compound & space group & system & theory & remark & result \\
\hline
Pb₂ZrNbO₆ & P4mm & - & SevenNet-0 (machine-learned potential) & - & ΔHf -2.20 eV per atom \\
Ca₃MnO₄ & C2/m & +0.5% biaxial strain in the (010) plane & rigid-ion Morse (force field) & - & strain energy Es 0.432 meV/atom; mean in-plane stress σ∥ (positive = tensile) 1.075 GPa \\
BaAg2TiSe4 & I222 & -2% biaxial strain in the (010) plane & DFT (PBEsol) & - & volume 25.6 Å3/atom \\
Al₃As₂Sb & P3m1 & +1% biaxial strain in the (10-10) plane & GW (G0W0 from PBE) & - & calculated Eg^dir 1.394 eV \\
CdSc2O4 & Fd-3m & on the lattice of CdIn2O4 & DFT (PBE) & - & min. optical phonon freq. at Γ (imag. as negative) 108.5 cm-1 \\
ZnSiAsSb & R3m & - & DFT (PBE) & - & calculated E_gap 0.00 eV \\
SnMoS2Se2 & Cm & - & DFT (r2SCAN) & - & density of states within about 0.2 eV of the Fermi energy 0.326 states/eV per atom \\
AuSi2N3 & Cmc21 & - & DFT (PBEsol) & doubtful & reciprocal of the direction-averaged inverse hole effective mass 1.590 m0 \\
Hf₂ZrTiSi₄ & Pm & -1.6% biaxial strain in the (010) plane & RPBE & - & density of states within about 0.2 eV of the Fermi energy 0.241 states/eV per atom \\
L12 Ni₃Mn & Pm3̄m & +1% biaxial strain in the (111) plane, other dimensions held & DFT (PBEsol) & - & average nearest-neighbor distance 2.486 Å; minimum first-shell coordination distance d_min of Ni 2.486 Å; longest Ni bond length in the first coordination shell 2.503 Å \\
ReMoTe₄ & - & ultrathin sheet & DFT (r2SCAN) & - & work function 4.48 eV \\
Si₉Ge₃N₁₆ & P1 & -1% biaxial strain in the (100) plane & DFT (r2SCAN) & without LO-TO splitting & highest Γ-point phonon frequency 1050 cm-1 \\